{"compound": "tetragonal Cd1 O2 Pb1", "space_group": "P4mm, tetragonal", "method": "PBE+D3(BJ)", "remark": "doubtful", "cell length c [Å]": 3.896}
{"compound": "rhombohedral thallium arsenic selenide", "space_group": "R3m, rhombohedral", "system": "+1% biaxial strain in the (10-10) plane", "method": "PBE", "cell length c [Å]": 7.349, "crystallographic density Dx [g cm⁻³]": 6.928, "average nearest-neighbor distance [Å]": 2.745, "minimum distance from Se to its nearest neighbors [Å]": 2.428, "longest Se–X distance (X = first-shell neighbor) [Å]": 2.431, "(10-10) out-of-plane strain [%]": -1.307, "lab value": "unstrained Tl3AsSe3 (R3m): a = 9.8, c = 7.08 Å, density 7.83 g/cm³"}